r2SCAN gives K3EuF7 (space group Cm) a mean K Bader volume of 19.5 Å3, a mean Eu Bader volume of 13.7 Å3 and a mean F Bader volume of 16.9 Å3.

HSE06 gives MgMo2O5 (space group Cmcm) a calculated E_g^dir of 1.91 eV.

r2SCAN gives IrGe (space group Pnma) a plasma frequency of 5.03 eV, an rms Fermi velocity ⟨v_F²⟩^(1/2) of 5.45 ×10⁵ m/s, a λ × ρ_0 of 11.4 ×10⁻¹⁶ Ω m², a minimum plasma frequency of 3.60 eV, a maximum plasma frequency of 6.32 eV and a ρλ product along the best axis of 7.81 ×10⁻¹⁶ Ω m².

r2SCAN predicts that HfZrPd4Ga2 (space group P-6m2) has a reflectance dip wavelength of 650 nm and a reflectance at the local minimum of the reflection spectrum of 28 %.

r2SCAN+U gives CsRbNpBr6 (space group P-31c) a mean Cs Bader volume of 40.8 Å3, a mean Rb Bader volume of 30.2 Å3, a mean Np Bader volume of 19.6 Å3 and a mean Br Bader volume of 43.6 Å3.

r2SCAN+SOC gives W3Se4S2 (space group P-6m2) a SOC-induced valence-band spin splitting of 460 meV and a conduction-band spin splitting of 19 meV.

r2SCAN predicts that K2UO4 (space group Pbam) has a DOS effective mass m_d* of the conduction band of 18 m₀, an effective density of states at the conduction band edge at 300 K of 1.9e+21 per cm³, an energy offset of the second conduction band from the first of 0.00 eV, an effective mass of a hole (m*_h) of 6.0 m₀, a valence band DOS mass of 5.6 m₀ and a valence-band effective DOS at 300 K of 3.3e+20 per cm³.

r2SCAN gives Ru4IrGa5 (space group P4/mmm) a Ru 4d orbital occupancy per atom of 7.5, an occupied Ru 4d band center relative to the Fermi level of -2.08 eV, an Ir 5d orbital occupancy per atom of 8.1, an occupied Ir 5d band center relative to the Fermi level of -3.00 eV, a Ga 4s orbital occupancy per atom of 0.9 and an occupied Ga 4s band center relative to the Fermi level of -7.65 eV.